Crystal  Space group  Case  Theory  Electron affinity χ [eV]  observed
Sn2ZrPtS4Se4  -  neutral Sn vacancy in a sheet, 36-atom cell  r²SCAN  5.3  -
In3Al2P5 (11-20) surface  No. 160  8.2 Å thick  PBEsol  4.1  -
BaTeS2 (100) surface  No. 113  3.6 Å thick  PBEsol  3.7  -
o-hafnium oxide (100) surface  No. 29  10.4 Å thick  PBE  2.9  HfO2 (phase not stated): electron affinity 2.5 eV
Pb2SO  -  2D sheet  PBEsol  2.9  -
hafnium germanate (100) surface  No. 65  13.1 Å thick  PBEsol  6.7  -
barium orthostannate (001) surface  No. 139  6.7 Å thick  HSE06@PBE  1.2  -
CdZnSeTe (11-20) surface  No. 156  6.5 Å thick  PBE  3.8  -